Simulation summary

1. VH2(110) (I4/mmm), terminated by a half-occupied layer of V over 2 H: r²SCAN surface energy 2.2 J m⁻²
2. face-centered cubic Au(110), terminated by a half-occupied layer of Au over Au: r²SCAN surface energy 1.0 J m⁻² [expt.: Au (Fm-3m): mean surface energy = 1.4 J/m² (solid-vapor)]
3. MgIn2F4(100) (C2/c), terminated by In over F: r²SCAN surface energy 0.2 J m⁻²
4. BaAg2O2(101) (I4_1/amd), terminated by a half-occupied layer of Ag over BaO: r²SCAN surface energy 0.8 J m⁻²
5. orthorhombic Ti3Sn(001), terminated by Ti3Sn over Ti3Sn: r²SCAN surface energy 1.6 J m⁻²
6. La2GeS(101) (I4_1/amd), terminated by LaS over LaGe: r2SCAN+rVV10 surface energy 1.0 J m⁻²
7. CdRh2O4 (Fd-3m), (111) surface, ending in half a plane of Rh over Cd: r²SCAN surface energy 1.8 J m⁻²
8. MnCuAs(210) (Pnma), terminated by As over Mn: r²SCAN surface energy 0.7 J m⁻²
9. alpha′-Ag3In(100), terminated by a half-occupied layer of AgIn over 2 Ag: r²SCAN surface energy 1.0 J m⁻²
10. T2-MgAl2C2(10-10), terminated by a half-occupied layer of Mg over AlC: r²SCAN surface energy 2.0 J m⁻²
11. V4Al23(10-10) (P6_3/mmc), terminated by V over 4 Al and 2 Al: r²SCAN surface energy 1.4 J m⁻²
12. TiNiSi-type LaPtSn(001) (Pnma), terminated by La over PtSn: r²SCAN surface energy 1.2 J m⁻²
13. Mo9Se11(10-10) (P6_3/m), terminated by Se over 2 Se: r²SCAN surface energy 0.3 J m⁻²
14. C18H10N4O4Zn(01-1) (P-1), terminated by H (out of OH) over H (out of ZnCH), C, C, H, a half-occupied layer of C, N, ZnC (out of ZnCH), C, O (out of OH) and N: r2SCAN+rVV10 surface energy 0.3 J m⁻²
15. BaPd2P4(211) (I4/mmm), terminated by PdP over P: r²SCAN surface energy 0.6 J m⁻²
16. BaSrMgSbP (Cmc21), (100) surface, ending in BaSrMgSbP over BaSrMgSbP: r2SCAN+rVV10 surface energy 0.9 J m⁻²
17. Sr2In3Bi3(112) (Pmmm), terminated by In over Sr2InBi3: r2SCAN+rVV10 surface energy 0.5 J m⁻²
18. Nb3Se5Cl7(10-1) (P2_1/m), terminated by 3 Se over Cl: r2SCAN+rVV10 surface energy 0.1 J m⁻²
19. SmRu2(10-11) (P6_3/mmc), terminated by a half-occupied layer of Ru over SmRu: r²SCAN surface energy 1.9 J m⁻²
20. NbRhGe(100) (Pnma), terminated by Nb over Rh: r²SCAN surface energy 2.7 J m⁻²
21. double perovskite La2NiRuO6(111), terminated by 4 O over O: r²SCAN surface energy 1.3 J m⁻²
22. Ti6Si2P(10-10) (P-62m), terminated by Ti over Si: r²SCAN surface energy 2.5 J m⁻²
23. MgTi2O4 (I41/a), (110) surface, ending in half a plane of Mg over O: r2SCAN+U surface energy 1.4 J m⁻²
24. AgPb4O4Cl(001) (P4/n), terminated by a half-occupied layer of Cl over 4 Pb: r2SCAN+rVV10 surface energy 0.3 J m⁻²
25. Ni2Te3O8(110) (C2/c), terminated by O over Ni: r2SCAN+U surface energy 0.4 J m⁻²
26. YPtZn(100) (Pnma), terminated by Y over Zn: r²SCAN surface energy 1.4 J m⁻²
27. Zr5Al3(10-11) (P6_3/mcm), terminated by Zr over Al: r²SCAN surface energy 1.8 J m⁻²
28. K6Si2OS6 (P21/c), (11-1) surface, ending in half a plane of K over K, half a plane of K and S: r2SCAN+rVV10 surface energy 0.4 J m⁻²
29. CdZnTe2(001) (P-4m2), terminated by a half-occupied layer of Cd over Te: r2SCAN+rVV10 surface energy 0.5 J m⁻²
30. Sr2SiO3Cl2(101) (I4/m), terminated by a half-occupied layer of Cl over Sr, OCl, Sr, Cl, O, a half-occupied layer of Cl and SrSi: r²SCAN surface energy 0.6 J m⁻²
31. K2S2O8(001) (P-1), terminated by O over O and K: r²SCAN surface energy 0.2 J m⁻²
32. DyAgSe2(011) (P2_12_12_1), terminated by Ag over Se: r²SCAN surface energy 0.5 J m⁻²